DFT results

Crystal & Symmetry & System & lab value & Method & Remark & Result \\
\hline
dissociation of adsorbed CH3CHCH2 into CH3CHCH* and H* on Al-terminated θ-CuAl2(001) & - & - & - & r²SCAN+rVV10//rev-vdW-DF2 & the same calculation in rev-vdW-DF2 missed its lab check & activation barrier from the adsorbed reactant 1.55 eV; energy of the transition state relative to the gas-phase reactant 0.24 eV \\
tantalum nitride & P-6m2 & WC-type structure, in biaxial tension in (0001), equal strains in the plane, free along its normal & - & r2SCAN & - & biaxial modulus (at small strain) 841 GPa \\
gas-phase reaction Se(nPr)2 → SeH(nPr) + propene & - & - & - & ωB97M-V//PBE0-D3(BJ) & not checked against measurements & activation enthalpy at 298 K (one step) 287.9 kJ/mol; Gibbs energy of activation at 298 K and 1 bar (one step) 285 kJ/mol; Gibbs energy of activation at 500 K and 1 bar (one step) 282 kJ/mol; Gibbs energy of activation at 700 K and 1 bar (one step) 280 kJ/mol \\
H-covered Si(001)-2×1, strained by +3.0% in its plane & - & reaction Ge2H6(g) + H* → GeH3* + GeH4(g) (exchange with a surface group; the molecule's Ge atom gives one of its own H atoms to the leaving group, and takes the surface's) at a surface Si atom, 2.51 nm² cell & - & RPBE//r²SCAN+rVV10 & not checked against measurements & adsorption energy before reaction (negative if bound) 0.35 eV; reaction energy (from the separated reactants to the separated products) 0.02 eV; reaction energy (from the separated reactants to the adsorbed products, before desorption) 0.17 eV; desorption energy of the gaseous product -0.14 eV \\
amorphous In-Ga oxide (In:Ga = 1:2) & - & O atom (bonded to 1 In and 2 Ga; 3.95 Å from the defect) at an O vacancy (charge 0; the missing O was bonded to 1 In and 3 Ga; nearest metals In at 1.8 Å, Ga at 1.9 Å, Ga at 2.3 Å, Ga at 2.3 Å and Ga at 3.2 Å) & - & LAK on r²SCAN geometries & such values missed their lab check; a learned potential made the glass & quadrupole coupling C_Q of ¹⁷O 2.84 MHz \\
CTi2Tl MAX phase & - & r2SCAN structure & - & r²SCAN + SOC & - & ballistic conductance per area (across the (0001) plane) 0.147 ×10¹⁵ S/m²; ballistic conductance per area (across the (10-10) plane) 0.438 ×10¹⁵ S/m²; ballistic conductance per area (across the (11-20) plane) 0.420 ×10¹⁵ S/m²; ballistic conductance per area (across the (10-11) plane) 0.432 ×10¹⁵ S/m² \\
an adatom of H on free-standing monolayer 1T-ZrS2 & - & - & - & r²SCAN+rVV10 + SOC & a shallow level, mostly set by the cell's size; depends on the cell's size; such values missed their lab check & transition level above valence band (+1/0) 1.27 eV; transition level below conduction band (+1/0) 0.23 eV; transition level relative to the vacuum level (+1/0) -5.49 eV \\
parallel bilayer of PtS2 in AbC CaB stacking & - & sites lettered from the bottom, anions in capitals & - & rev-vdW-DF2 & not checked against measurements; sensitive to the choice of valence shells & energy relative to AbC AbC stacking 125.57 meV per unit cell; interlayer spacing between the facing atomic planes 3.620 Å \\
gas-phase dissociation acac⁺ (rearranged) → CH3C(O)CHCO + CH3⁺ & - & parent molecule: the neutral radical of the acetylacetonato ligand & - & ωB97M-V//ωB97X-D3(BJ) & not checked against measurements & dissociation energy at 0 K 2.67 eV \\
polar Pca2_1 Hf0.5Zr0.5O2(001) slab between the (110) faces of two molybdenum electrodes shorted together & - & 8 cation planes thick, ordered alloy, bcc Mo strained to fit the film, abrupt single-domain model, polarization counted from cubic fluorite, with 1 O added for each outermost cation at its top interface, polarized toward the top interface & - & r²SCAN+rVV10 & not checked against measurements; includes any change in the interface's reconstruction & energy change from the stoichiometric interface (relative to O2 at 0 K, uncorrected) -4.34 eV per O added \\
gas-phase dissociative ionization e⁻ + AlF3(NCMe) → AlF3⁺ + MeCN + 2 e⁻ & - & NCMe: acetonitrile & - & B2GP-PLYP-D3(BJ)//ωB97X-D3(BJ) & not checked against measurements & thermochemical threshold energy at 0 K 15.75 eV \\
N-decorated O vacancy near the interface of amorphous HfO2 on amorphous In3GaZn2O8 & - & 2.9 Å into the amorphous In3GaZn2O8 from interface 1 & - & HISS & one site in one model; not checked against measurements & binding energy (positive if bound) relative to a free N atom (charge +1 before and after) 2.67 eV; binding energy (positive if bound) relative to a free N atom (charge 0 before and after) 3.49 eV; binding energy (positive if bound) relative to a free N atom (Fermi level at the CBM of amorphous In3GaZn2O8) 4.97 eV \\
the product complex of the gas-phase ligand exchange Ir(acac)(CO)2 + BCl3 → IrCl(CO)2 + BCl2OC(CH3)(CHC(CH3)(O)) & - & singlet; acac: acetylacetonate & - & ωB97X-D3(BJ) & - & entropy at 298 K and 1 bar relative to the separated reactants -167.6 J/(mol K); Ir-Cl distance (additional bond between the two reactants) 2.43 Å; Ir-Cl Mayer bond order (additional bond between the two reactants) 0.44; total Hirshfeld charge on the first reactant's atoms 0.29 e \\
PFO(a) → PO(a) + F(a) on the Ir(111) facet & - & - & - & harmonic transition-state theory on r²SCAN+rVV10//rev-vdW-DF2 & the same calculation in rev-vdW-DF2 missed its lab check on barriers & log10 of the forward rate constant in s⁻¹ (200 °C) 1.8; log10 of the forward rate constant in s⁻¹ (300 °C) 3.9; log10 of the forward rate constant in s⁻¹ (400 °C) 5.3; log10 of the backward rate constant in s⁻¹ (300 °C, per site at unit coverages) 8.8 \\
HfRuSb & F-43m & - & - & PBEsol + Boltzmann transport with electron-phonon scattering & the same calculation in r2SCAN missed its lab check on Hall coefficients for a constant mean free path & ordinary weak-field Hall coefficient at 295 K (negative if electron-like) 2.53 ×10⁻¹⁰ m³/C; phonon-limited Hall mobility at 295 K 5.4 cm²/(V s) \\
Pt3O4 & Pm-3n & r2SCAN structure & - & PBEsol + Boltzmann transport with a constant mean free path & the same calculation in r2SCAN missed its lab check & ordinary weak-field Hall coefficient at 295 K (negative if electron-like) 0.891 ×10⁻¹⁰ m³/C \\
α-cristobalite SiO2(101) surface with 4.9 single silanol groups per nm² & - & band of the Mo-N stretch of NH2 bonded to Mo (mixed with the wag of NH2 bonded to Mo; one mode per cell) at the reacting site after the step O-MoCl4* + NH3 → O-MoCl3(NH2)* + HCl (earlier: MoCl5 binds at O-H and loses Cl as HCl), 1.6 nm² cell & - & PBEsol & not checked against measurements; the product may have lower forms & infrared intensity (per cell, field normal to the surface) 42 km/mol \\
H2O on free-standing single-layer h-BN & - & coverage 0.74 per nm², intact & - & CCSD(T)-corrected RPA+rSE//r²SCAN+rVV10 & not checked against measurements & adsorption energy (negative if bound) -0.11 eV \\
Cu (single atom) / free-standing pristine 1L GaSe & - & at the transition state for passing through & - & r²SCAN+rVV10 & - & distance from the sheet's mid-plane 2.40 Å; Bader charge of Cu 0.19 e; shortest Cu-Se distance 2.36 Å; shortest Cu-Ga distance 2.51 Å; deformation energy of the sheet 0.48 eV \\
Au_5 cluster on the clean α-Al2O3(0001) surface & - & lowest heaped or upright form & - & r²SCAN+rVV10 & - & shortest Au-Au distance within the cluster 2.53 Å; shortest distance to a surface O atom 2.11 Å; net Bader charge on the cluster -0.35 e; net Hirshfeld spin moment on the cluster 0.8 μB; adhesion energy against the free cluster frozen in this shape (positive if bound) 4.64 eV \\
monoclinic hafnium oxide & P21/c & C on the O site (C_O), on the O site with 4 Hf neighbours at a mean 2.20 Å, net spin 1 μB at charge -1 and 0 μB at charge -2 & - & DD-r²SCAN & one charge is never the lowest (negative U); such barriers missed their lab check, and real ones can be far lower & classical capture barrier from the configuration-coordinate curves (electron capture at charge -1) 1.08 eV; Marcus capture barrier (electron capture at charge -1) 1.05 eV \\
Mo(PF3)6/Mo(110) & - & - & - & optB88-vdW//rev-vdW-DF2 & the same calculation in rev-vdW-DF2 missed its lab check on binding energies & harmonic free energy of adsorption at 10 Pa (200 °C) 0.80 eV; harmonic free energy of adsorption at 10 Pa (300 °C) 1.09 eV; harmonic free energy of adsorption at 10 Pa (400 °C) 1.38 eV \\
gas-phase reaction CoCp(vtms)(CO) → CoCp(CO) + SiMe3(vinyl) & - & vtms: vinyltrimethylsilane & - & PBE0-D3(BJ) & this method missed its lab check & bond dissociation enthalpy at 298 K 94.0 kJ/mol; reaction entropy at 298 K and 1 bar 212 J/(mol K) \\
IGZO & P2/m & pair made of Li on the Zn site and F on the O site (Li_Zn–F_O), Ga and Zn ordered in rows, charge +2, spin 1, on the O site with 3 In and 1 Zn at a mean 2.12 Å, about C1 symmetry & - & DD-PBE0 on HSE06 geometries & - & net spin on all the F atoms 0.01 electrons; net spin on all the Ga atoms -0.04 electrons; net spin on all the In atoms -0.01 electrons; net spin on all the Li atoms -0.01 electrons; net spin on all the O atoms 2.03 electrons; net spin on all the Zn atoms 0.01 electrons \\
[Cu(CH2N5)(H2O)] = [Cu(CH2N5)(OH)]⁻ + H⁺ in aqueous solution & - & ligand, in any protonation state: 5-aminotetrazolate & - & ωB97M-V/C-PCM//B3LYP-D4 with no outer waters and a literature proton hydration energy & the same calculation in ωB97M-V/SMD missed its lab check & pKa at 25 °C 7.0 \\
zinc blende gallium arsenide & F-43m & pair made of a Ga-site vacancy and Sn on the Ga site (V_Ga–Sn_Ga), charge -2, atom: As with 3 Ga at 2.41 to 2.43 Å, 2.2 Å from the defect & - & r²SCAN ΔSCF & such values missed their lab check; one k-point can split like atoms by about 0.3 eV & core-level As 3d binding-energy shift (relative to the perfect crystal) -1.12 eV; initial-state part of the As 3d shift (relative to the perfect crystal) -1.11 eV; final-state (screening) part of the As 3d shift (relative to the perfect crystal) -0.01 eV \\
a 5-layer stack of MoS2 in AbA BcB CaC AbA BaB stacking & - & sites lettered from the bottom, anions in capitals & - & r²SCAN+rVV10 & - & spacing between the facing atomic planes of layers 1 and 2 (from the bottom) 3.100 Å; spacing between the facing atomic planes of layers 2 and 3 (from the bottom) 3.091 Å; spacing between the facing atomic planes of layers 3 and 4 (from the bottom) 3.091 Å; spacing between the facing atomic planes of layers 4 and 5 (from the bottom) 3.118 Å \\
rhodium(354) & Fm-3m & unreconstructed, vicinal to (111) & Rh (fcc, Fm-3m): work function = 4.8 eV (photoelectric) & RPBE on rescaled PBEsol geometries & not checked against measurements & work function 4.7 eV \\
amorphous In-Ga-Zn-O (In:Ga:Zn = 4:1:1) & - & O atom (neighbours Zn at 1.97 Å (which has 4 O), In at 2.16 Å (5 O), In at 2.21 Å (4 O), In at 2.29 Å (6 O); 2.87 Å from the defect) at an O vacancy (charge +1; the missing O was bonded to 3 In and 2 Zn; nearest metals In at 2.4 Å, Zn at 2.4 Å, In at 2.5 Å, Zn at 2.5 Å and In at 2.6 Å) & - & HSE06 on r²SCAN geometries & a learned potential made the glass; it may ionize in a larger cell; this form is never the stable one in HSE06 & net s spin on the atom (in its PAW sphere) 0.009 electrons; net p spin on the atom (in its PAW sphere) 0.056 electrons \\
the aqueous cleavage of the Si-O bond of Si(OSiH3)F2-OSiH3 (a cluster model of SiO2) by acid hydrolysis with H3O⁺ & - & 3 further explicit waters, etchant at 1 mol/L, associative path & - & r²SCAN-D4/SMD//B3LYP-D4 & this method missed its lab check; probably too high, as the hydronium must stay beside the bond & Gibbs energy of the third transition state relative to the separated reactants (H transfer, 25 °C) 71.6 kJ/mol; Gibbs energy of the fourth intermediate relative to the separated reactants (adduct, 25 °C) 71.0 kJ/mol; Gibbs energy of the fifth intermediate relative to the separated reactants (adduct, 25 °C) 69.0 kJ/mol; Gibbs energy of the fourth transition state relative to the separated reactants (Si-O breaks, 25 °C) 75.4 kJ/mol; Gibbs energy of the product complex relative to the separated reactants (25 °C) 51.9 kJ/mol \\
Cu at the Rh/β-Si3N4 coincidence phase boundary, (111) plane of Rh against (0001) plane of β-Si3N4 & - & one solute atom per 1.56 nm², matched at 25:3 surface cells, rotated by 30°, Si3N4 strained by 2% and 2% & - & RPBE & not checked against measurements; an idealized interface, with no sites tried inside the Si3N4 & segregation energy from a substitutional site in bulk Rh (negative if bound) (most stable site) -0.50 eV \\
CdPPt5 & P4/mmm & r2SCAN structure & - & PBEsol + Boltzmann transport with a constant relaxation time & the same calculation in r2SCAN missed its lab check on Hall coefficients for a constant mean free path; a component's sign depends on the scattering that is assumed & ordinary weak-field Hall coefficient at 295 K (negative if electron-like) (field along a) 3.87 ×10⁻¹⁰ m³/C; ordinary weak-field Hall coefficient at 295 K (negative if electron-like) (field along c) -0.191 ×10⁻¹⁰ m³/C; ordinary weak-field Hall coefficient at 295 K (negative if electron-like) (averaged over directions) 2.51 ×10⁻¹⁰ m³/C \\